formula, symmetry, theory, result
CsNi20N4, Cmmm, DFT (r2SCAN), formation energy 0.07 eV/atom
InO₂Rb, R3̄m, DFT (r2SCAN), density ρ 6.22 g/cm³; decomposition energy (negative if stable) -53 meV per atom; cohesive energy 3.94 eV/atom
CuSi₇W₄, P4mm, DFT (r2SCAN), average volume per atom 13.5 Å^3/atom
BaGa2Te4, Fddd, r2SCAN+rVV10, B0 28 GPa
HoPdSb, P63mc, DFT (r2SCAN), B0 95 GPa
CdInAlO4, P4122, DFT (r2SCAN), net magnetization 0.00 μB per atom
Ba₂HHfLuO₅, Pmc2₁, "r2SCAN+U ΔSCF, scaled to measurement", estimated lowest 4f→5d absorption energy of Ce³⁺ 2.38 eV
CaBPO5, P3121, hybrid DFT (HSE06), calculated bandgap 7.38 eV